First-principles data

1. hydroxylated wurtzite ZnO(10-10), with 3.0 terminal OH, 3.0 bridging OH and 3.0 H2O per nm², Mo atom (in F6Mo; bonded to 6 F, and to O of the surface) of reacted MoF6 (turned into F6MoO (with O from the slab, on Zn)), coverage 0.75 per nm²: r2SCAN on r2SCAN+rVV10 geometries (remark: other products may be lower) ground-state partial charge on Mo from Bader analysis 3.01 e
2. β-Si3N4(0001) (6.0 NH2/nm², 6.0 NH/nm²), C atom (in a molecule with no bond to the surface; bonded to O and 3 C; C-O 1.42 Å, C-C 1.53 Å) of intact adsorbed Hf(OtBu)4, coverage 0.67 per nm²: r2SCAN ΔSCF on r2SCAN+rVV10 geometries (remark: not checked against measurements) core-level C 1s binding-energy shift (relative to C bonded to O and 3 C in gaseous Hf(OtBu)4) -0.08 eV, initial-state part of the C 1s shift (relative to C bonded to O and 3 C in gaseous Hf(OtBu)4) 0.46 eV, final-state (screening) part of the C 1s shift (relative to C bonded to O and 3 C in gaseous Hf(OtBu)4) -0.54 eV
3. 4H-SiC (P63mc), Be on Si's site next to N on C's site, 4H polytype, charge 0, spin 1/2, on the hexagonal site of C and the hexagonal site of Si, about Cs symmetry: r2SCAN on HSE06 geometries total spin population on the Be atoms 0.06 electrons, total spin population on the C atoms 0.90 electrons, total spin population on the N atoms 0.01 electrons, total spin population on the Si atoms 0.04 electrons
4. Fe at the coincidence interface of Ru(0001) with Ti-terminated TiN(111), one solute atom per 1.01 nm², matched at 16:13 surface cells, rotated by 13.9°, TiN strained by 0.3% and 0.3%: RPBE (remark: not checked against measurements; an idealized interface, with no sites tried inside the TiN) solute segregation energy to the lowest-energy site from a substitutional site in bulk Ru (negative if bound) -0.21 eV
5. ordered In0.25Al0.75P (P-43m), Cr_In defect, an ordered alloy: r2SCAN meta-GGA Bader charge on Cr for defect charge state q = +1 1.14 e, Bader charge on Cr for defect charge state q = 0 1.13 e, Bader charge on Cr for defect charge state q = -1 1.02 e, Bader charge on Cr for defect charge state q = -2 0.83 e
6. Mo(110)/double-layer graphene coincidence interface containing F, one solute atom per 1.12 nm², matched at 16:22 surface cells, rotated by 6.2°, graphene strained by -0.1% and -2.6%: r2SCAN+rVV10 (remark: the same calculation in r2SCAN missed its lab check; an idealized interface, with no sites tried inside the graphene) per-solute change in Griffith work of fracture with the solute retained on the graphene surface (Rice-Wang theory, negative if embrittling) 1.78 eV, per-area change in the work of separation for a solute on the graphene fracture surface 0.26 J m⁻²
7. diamond cubic silicon, S_Si-Sb_Si associate, in its lowest form at each charge: HSE06 hybrid DFT ε(+1/0) − E_VBM at ΔV/V = -1.5% (hydrostatic) 1.052 eV, ε(+1/0) − E_VBM at ΔV/V = +1.5% (hydrostatic) 1.072 eV, ε(+1/0) − E_VBM at -2% (001) biaxial strain, lowest-energy orientation 0.878 eV, CTL (+1/0) from the valence band edge at -1% strain, [110] uniaxial loading, most favourable orientation 0.981 eV, CTL (+1/0) from the valence band edge at +1% strain, [110] uniaxial loading, most favourable orientation 1.038 eV
8. baddeleyite-type hafnium oxide, As_Hf defect, charge -1: HSE06 (partly with r2SCAN force constants) + T-matrix (remark: not checked against measurements; the defect's scattering is probably a little low; a charged defect's resonance can depend on the cell's size; the host's anharmonic force constants fit less well than usual) ν_res, lowest resonant scattering frequency of phonons, sharp or broad, from phase shifts 8.1 THz
9. the reaction CH2C(O)CHC(CH)O* → CHC(O)CHC(CH)O* + H* on Ir(100): harmonic transition-state theory on optB88-vdW//rev-vdW-DF2 (remark: the same calculation in rev-vdW-DF2 missed its lab check on barriers) log10 of the forward rate constant in s⁻¹ at 200 °C 7.4, log10 of the forward rate constant in s⁻¹ at 300 °C 8.4, log10 of the forward rate constant in s⁻¹ at 400 °C 9.1, lg(k_rev/s⁻¹) at 300 °C, site-normalised, unit coverages 6.8
10. zinc-blende gallium arsenide, Ga_As-Se_As associate, charge -1: r2SCAN meta-GGA (remark: such values missed their lab check; one k-point can split like atoms by about 0.3 eV) As 3d binding energy shift relative to defect-free bulk in the initial-state approximation (single atom 3.5 Å from the defect centre) -0.26 eV, average initial-state As 3d core-level shift (CLS, binding-energy scale) from pristine bulk for 4 atoms in the shell 5.3 Å from the defect center, lower in value of the shell's 2 environments -0.37 eV, average initial-state As 3d core-level shift (CLS, binding-energy scale) from pristine bulk for 2 atoms in the shell 5.3 Å from the defect center, higher in value of the shell's 2 environments -0.04 eV, arsenic 3d initial-state core-level shift (CLS) in binding energy with respect to the pristine crystal, for the one atom with the lower value among 2 inequivalent types 6.0 Å from the center of the defect -0.37 eV, initial-state As 3d core-level binding energy shift relative to the pristine crystal for an atom 6.0 Å from the defect center (higher value of 2 inequivalent site types at that distance) -0.03 eV
11. RuCp2 adsorbed on Ru(10-15) precovered with 11.8 H per nm², 1.69 nm² cell: rev-vdW-DF2 (remark: this method missed its lab check on clean surfaces; an adsorbate's ring lies on the surface, and has nearly left its metal; an adsorbed state may be short-lived; it binds differently on the clean surface) change in E_ads with respect to the pristine surface (positive = less strongly bound) 1.14 eV
12. SiO2 (amorphous, 4.1 surface OH per nm²), surface O atom (bonded to Si, and to Si of the adsorbate; 0.4 Å below the adsorbate-free surface's top heavy atom) beside the adsorbed product of the step O-SiH2(NEt2)* → O-SiH2(NHEt)* + CH2=CH2 (earlier: SiH2(NEt2)2 binds at O-H and loses NEt2 as HNEt2), coverage 0.69 per nm²: r2SCAN ΔSCF on r2SCAN+rVV10 geometries (remark: its lab check passed, but had no case like this; one small patch, and a learned potential made the glass; the surface is metastable, as it has a lower form; the product may have lower forms) O 1s core-level binding energy (CLBE, from the surface's pre-adsorption vacuum level, aligned to one measured peak) 538.11 eV, O 1s core-level shift with respect to the substrate line -0.09 eV, initial-state part of BE(O 1s) − BE(substrate O 1s) -0.20 eV, final-state contribution to the O 1s core-level shift relative to the substrate peak 0.11 eV
13. interstitial H in amorphous Ga-Sn-Zn oxide (Ga:Sn:Zn = 1:2:4), mean over sites: HISS + transition-state theory with r2SCAN prefactors (remark: a learned potential made the glass; not checked against measurements) log₁₀ Γ (Γ in s⁻¹), minimum-barrier H hop between metal sites, charge -1, T = 100 °C 0.5, log₁₀ Γ (Γ in s⁻¹), minimum-barrier H hop between metal sites, charge -1, T = 250 °C 4.3, log₁₀ Γ (Γ in s⁻¹), minimum-barrier H hop between metal sites, charge -1, T = 400 °C 6.3
14. nickel disilicide (Fm-3m), Rh solute, rich limits set by the pure elements or spontaneous vacancies, ignoring other compounds: r2SCAN meta-GGA (remark: this method missed its lab check; may not be converged with the cell's size; this route is in doubt) equilibrium activation energy Q for diffusion via Si vacancies in the Ni-rich limit, measured from its lowest-energy site 1.95 eV, equilibrium E_a for Si-vacancy-assisted diffusion from the ground-state site, Si-rich 2.56 eV
15. amorphous indium gallium oxide with an atomic In:Ga ratio of 1:2, In atom (bonded to 6 O; to 5 O without the defect; 3.23 Å from the defect) at an O vacancy (charge +2; the missing O was bonded to 3 Ga; nearest metals Ga at 2.0 Å, Ga at 2.1 Å, Ga at 2.2 Å, In at 3.2 Å and Ga at 3.7 Å): r2SCAN meta-GGA (remark: not checked against measurements; a learned potential made the glass; includes a lasting rearrangement of the glass; without the cell's charged background, about 0.2 eV higher per unit of positive charge; with the core hole its sign may differ) In 1s binding energy shift in the initial-state approximation, relative to the In mean in the pristine film 0.23 eV, initial-state chemical shift of the In 1s XPS binding energy from the same atom's defect-free value -0.02 eV
16. interstitial N at the coincidence interface of Al-terminated θ-CuAl2(001) with Ta-terminated WC-type TaN(0001), one solute atom per 1.08 nm², matched at 3:15 surface cells, rotated by 15°, TaN strained by 0.1% and -3.7%: DFT (PBEsol) (remark: the same calculation in r2SCAN missed its lab check; an idealized interface, with no sites tried inside the TaN; the conductor would break within itself first; the fracture surfaces are metastable) free-surface minus interface segregation energy per solute atom (Rice-Wang, negative = embrittling), with the solute on the TaN fracture surface -0.94 eV
17. H/Si0.5Ge0.5(100)-(2×1) with two H per dimer, one on each atom, Ti atom (in C9H21O3Ti; bonded to 3 O, and to Si of the surface) of the adsorbed product of the step Si-H* + Ti(OiPr)4 → Si-Ti(OiPr)3* + iPrOH, coverage 0.82 per nm²: r2SCAN on r2SCAN+rVV10 geometries (remark: one random arrangement of the alloy; the product may have lower forms; less sure, as electrons probably drifted into a level that the hole pulls down) q_Bader(Ti) with the core hole (hole charge included) 1.69 e, number of electrons gained by the adsorbate on core-hole formation from Bader analysis, which overestimates the charge transfer 0.65
18. gaseous VCl3(OtBu), name: (tert-butoxo)trichlorovanadium: G0W0@ωB97X-D3(BJ)//ωB97X-D3(BJ) (remark: not checked against measurements) electron binding energy of occupied level 7, numbered downward from the highest with degenerate levels taken together 12.5 eV, electron binding energy of occupied level 8, numbered downward from the highest with degenerate levels taken together 12.7 eV, electron binding energy of occupied level 9, numbered downward from the highest with degenerate levels taken together 12.9 eV, electron binding energy of occupied level 10, numbered downward from the highest with degenerate levels taken together 13.3 eV, electron binding energy of occupied level 11, numbered downward from the highest with degenerate levels taken together 13.4 eV, electron binding energy of occupied level 12, numbered downward from the highest with degenerate levels taken together 13.4 eV
19. all-amorphous ZrO2-on-Al2O3 stack, O atom (bonded to 3 Zr at 2.06 to 2.29 Å; 3.2 Å from the defect's centre; 5.8 Å into the amorphous ZrO2 from the other interface) at an O vacancy (charge +1; spin moment 1 μB; 5.7 Å into the amorphous ZrO2 from the interface) in a stack: PBEsol ΔSCF on HSE06 geometries (remark: atoms' shifts narrowly missed their lab check; one small model of the interface; the mean of any spin-split line) XPS binding-energy shift of O 1s from the same atom's defect-free value 0.09 eV
20. ZrSi2 (Cmcm), free-standing 1.73 nm thick (010) film, 11 atomic layers, both faces Si-terminated and cut 2.14 Å above the next Zr layer: r2SCAN meta-GGA electronic density of states at the Fermi energy, N(E_F) 0.438 states/(eV atom)
21. the aqueous cleavage of the Hf-O bond of HfF3-OSi(OH)3 (a cluster model of a silicate of Hf) by water, 3 further explicit waters, in pure water, hydrolysis: r2SCAN-D4/SMD//B3LYP-D4 (remark: this method missed its lab check; includes the metal's uptake of water; the metal may hold too few waters; forms with a further bridge, which can be much lower, were left out) Gibbs energy of the activated complex for hafnium–oxygen bond rupture minus that of the isolated reactants at 25 °C -33.9 kJ mol⁻¹
22. hexagonal La2O3 (P-3m1), Ge on La's site, charge -2, spin 1/2, about C1 symmetry, nucleus: Ge with 2 O at 1.94 to 1.98 Å and 1 La at 3.25 Å, part of the defect and with the most spin: DD-PBE0 on HSE06 geometries (remark: this charge is never the stable one; the sign means little, as η is near 1) ⁷³Ge quadrupolar coupling constant 46.7 MHz
23. single iron adatom at the B-type step edge, with its triangular microfacet, on titanium (0001): r2SCAN+rVV10 (remark: this method missed its lab check on barriers; the adatom is metastable, as it's lower once it enters or rearranges the surface; functionals disagree on its spin) E_d for hopping along the lower side of the step edge 0.134 eV, hopping barrier for interlayer transport down the step, measured from the upper-edge site 1.351 eV, energy barrier for an adatom at the upper step edge to descend by exchange with a step-edge atom 0.189 eV
24. WS2 (P63/mmc), 2H polytype, in shear on (0001) along [2-1-10], other stresses relaxed: r2SCAN+rVV10 gap between the layers (at 7.9% shear strain) 3.190 Å, gap between the layers (at 8.8% shear strain) 3.202 Å, gap between the layers (at 10.5% shear strain) 3.221 Å
25. ordered Hf0.5Zr0.5O2 (Pc), F_O-La_Hf associate, polar orthorhombic phase, Hf and Zr in alternate (001) planes, charge 0, on the O site with 2 Hf at 2.04 to 2.13 Å and 1 Zr at 2.17 Å: r2SCAN meta-GGA (remark: such values missed their lab check, which had only other elements; the frozen core may make Hf's shifts 10 to 20% too large) Hf 4f binding energy shift relative to defect-free bulk in the initial-state approximation (single atom 3.0 Å from the defect centre) 0.26 eV
26. amorphous In-Ga-Zn oxide (In:Ga:Zn = 3:1:2), O atom (bonded to 3 In and 1 Ga; 2.83 Å from the defect) at an O vacancy holding two H (charge 0; as two H on metals; the missing O was bonded to 1 In and 2 Zn; nearest metals Zn at 2.0 Å, In at 2.0 Å, Zn at 2.3 Å, In at 3.2 Å and Ga at 3.5 Å): r2SCAN meta-GGA (remark: such values missed their lab check; a learned potential made the glass) nuclear quadrupole coupling constant C_Q of ¹⁷O 2.99 MHz, EFG tensor asymmetry 0.52
27. clean Ge(001)-(2×1), reaction GeH3CH3(g) → GeH2CH3* + H* (dissociative adsorption) at neighbouring atoms of two dimers in one row (bare Ge and bare Ge), 2.56 nm² cell: r2SCAN+rVV10 (remark: this method missed its lab check on barriers) energy barrier measured from the adsorbed state 0.69 eV, ΔE_TS with reactants at infinite separation as reference 0.12 eV, reverse barrier height E_b,rev 1.66 eV, overall barrier height, largest energy difference between any state and a later, higher one 0.69 eV
28. cluster of 3 Mn atoms on the bare ZrN(100) surface, lowest form found, unreacted with the surface: RPBE (remark: the same calculation in r2SCAN+rVV10 missed its lab check; the program warned about an electronic state) energy gain per atom on clustering of isolated adatoms (positive if clustering is favorable) 0.46 eV, E_detach (one atom to an isolated adatom) 0.73 eV, cohesive energy per atom of the adsorbed cluster, including its bonding to the surface, vs. free atoms (positive = bound) 1.93 eV
29. amorphous ZrO2 between TiN(001) electrodes with 5.2 more O per nm², O atom (bonded to 3 Zr at 2.07 to 2.23 Å; 0.6 Å from the defect's centre; 4.5 Å into the amorphous ZrO2 from the electrode's outer plane) at an O vacancy (3.9 Å into the amorphous ZrO2 from the electrode's outer plane) in a stack: r2SCAN ΔSCF (remark: atoms' shifts narrowly missed their lab check; one small model of the interface; includes a wider rearrangement of the stack; atoms move off their sites; the defect has rebonded away from its first site; the oxide's binding energies are probably too high) O 1s BE (vs. E_F, calibrated to one measured line) 530.36 eV
30. amorphous In-Ga-Zn oxide (In:Ga:Zn = 1:4:1), O atom (bonded to 2 Ga and 1 Zn; 3.50 Å from the defect) at an O vacancy holding one H (charge -1; as H on metal; the missing O was bonded to 3 Ga and 1 Zn; nearest metals Ga at 1.5 Å, Ga at 1.8 Å, Zn at 2.2 Å, Ga at 2.4 Å and Zn at 3.4 Å): LAK on r2SCAN geometries (remark: such values missed their lab check; a learned potential made the glass; it may ionize in a larger cell; metals trap two of the electrons, and in HSE06 such forms are almost never as stable as charge +1) nuclear quadrupole coupling constant C_Q of ¹⁷O -4.73 MHz
31. the aqueous cleavage of the Si-O bond of Si(OSiH3)F2-OSiH3 (a cluster model of SiO2) by HF2⁻, 4 further explicit waters, etchant at 1 mol/L, associative path: ωB97M-V/SMD//B3LYP-D4 (remark: this method missed its lab check; the change with temperature is unreliable; rough, as its top isn't a saddle) maximum Gibbs energy rise from the reactants or any minimum to a later transition state at 80 °C 37.0 kJ mol⁻¹, decadic logarithm of the Eyring–Polanyi rate per bond in s⁻¹ at 80 °C with etchant at 1 mol dm⁻³ 7.4
32. molybdenum (Im-3m), complex formed by two interstitial hydrogen atoms, 108-site supercell, 1.87 Å apart, sharing 2 host neighbours, each H beside 4 Mo: PBEsol on rescaled r2SCAN geometries (remark: not checked against measurements) binding energy of the complex (positive if association is favoured) -0.104 eV